Calculated properties

| Compound | Case | Method | Remark | Equilibrium charge state for any Fermi level position in the Si gap [e] |
|---|---|---|---|---|
| a regular Si-Si bond near the interface of SiO2 on Si(001) (model 2) | 1.9 Å into the Si from interface 1 | TASK | one site in one model; shallow levels aren't counted | 0.00 |